{"compound": "Al2NiZnZr2", "space_group": "C2/m, monoclinic", "system": "(010) surface plane, 7.6 Å thin film", "method": "LDA", "average DOS within approximately ±0.2 eV of the Fermi level [states/eV per atom]": 0.916}
{"compound": "ordered Zr0.5Ti0.5Se1.5Te0.5", "space_group": "Pm, monoclinic", "system": "2D slab, thickness of 5 layers", "method": "optB86b-vdW", "remark": "doubtful: differences from other cells or methods may come from unequal k-meshes, smearings or other settings", "average DOS within approximately ±0.2 eV of the Fermi level [states/eV per atom]": 0.276}
{"compound": "P2W", "space_group": "Cmc2_1, orthorhombic", "system": "(010) surface plane, 22.3 Å thin film", "method": "GGA-PBE", "average DOS within approximately ±0.2 eV of the Fermi level [states/eV per atom]": 0.282}
{"compound": "Mn2NiZn", "space_group": "P4/mmm", "system": "(110) surface, 4.1 Å film", "method": "GGA-PBEsol", "average DOS within approximately ±0.2 eV of the Fermi level [states/eV per atom]": 0.627, "DOS spin polarization near EF [%]": -25.15, "largest atomic spin magnetic moment [μ_B]": 4.075}
{"compound": "CoGe3Hf3Pd2", "space_group": "Amm2, orthorhombic", "system": "(010) surface plane, 11.8 Å thin film", "method": "LDA", "average DOS within approximately ±0.2 eV of the Fermi level [states/eV per atom]": 0.517}
{"compound": "C54 Ge2Ti", "space_group": "Fddd, orthorhombic", "system": "(100) surface plane, 6.3 Å thin film", "method": "MS2", "average DOS within approximately ±0.2 eV of the Fermi level [states/eV per atom]": 0.819}
{"compound": "MoSeTe", "space_group": "P2_1/m, monoclinic", "system": "2D slab, thickness of 2 layers", "method": "r²SCAN+D3(BJ)", "average DOS within approximately ±0.2 eV of the Fermi level [states/eV per atom]": 0.304}
{"compound": "PdSn", "space_group": "Pnma, orthorhombic", "method": "LDA", "average DOS within approximately ±0.2 eV of the Fermi level [states/eV per atom]": 0.254}